{"compound": "Mg5CdZn4Sn2", "space_group": "I4/mmm", "system": "+2.4% biaxial strain in the (001) plane", "method": "DFT (r2SCAN)", "computed band gap [eV]": 0.00}
{"compound": "Li₂ZnPbO₄", "space_group": "I-42m", "system": "in the Li₂CdPbO₄ lattice", "method": "r2SCANh", "computed minimum direct band gap [eV]": 1.613}